First-principles data

Calculations on CuSrTl2Cl5 in Cmc21 with r²SCAN+rVV10 yield a Vzz at the Sr nucleus of 2.85 ×10²¹ V/m², a Sr quadrupolar asymmetry parameter ηQ of 0.39, a Sr quadrupolar coupling magnitude of 21.0 MHz, a highest Sr NQR frequency of 3.46 MHz, a Vzz at the Cu nucleus of 2.37 ×10²¹ V/m² and a Cu quadrupolar asymmetry parameter ηQ of 0.56.
Calculations on CoMgSb in R-3m with DFT (r2SCAN) yield a calculated E_gap with SO coupling of 0.00 eV.